Computed values

r2SCAN+D3(BJ)-ATM predicts that the (110) monoclinic Rh$_{3}$Cu$_{7}$ surface (C2/m, #12) (14.1 Å film) has a calculated bandgap of 0.00 eV.
r2SCAN meta-GGA predicts that In4NPAs2 (Pmm2) has a calculated bandgap of 0.00 eV.
revTPSS gives the (010) monoclinic SrZrPdTe$_{3}$ surface (P2$_{1}$/m, #11) (8.2 Å film) a calculated bandgap of 0.65 eV.
r2SCAN meta-GGA gives the (110) tetragonal Rh$_{5}$CuAl$_{4}$ surface (P4/mmm, #123) (8.4 Å film) a calculated bandgap of 0.00 eV.
r2SCAN meta-GGA predicts that the (100) tetragonal CaCu$_{2}$GeS$_{4}$ surface (I-42m, #121) (5.8 Å film) has a calculated bandgap of 1.50 eV.
r2SCAN meta-GGA predicts that the (100) monoclinic PtPd$_{6}$Au$_{2}$ surface (C2/m, #12) (4.2 Å film) has a calculated bandgap of 0.00 eV.
DFT (PBEsol) predicts that tetragonal Ti$_{5}$Ru$_{4}$Al (P4/mmm, #123) has a calculated bandgap of 0.00 eV.
HSE06 hybrid DFT gives the (110) tetragonal Pd$_{8}$Cu surface (I4/mmm, #139) (11.5 Å film) a calculated bandgap of 0.00 eV.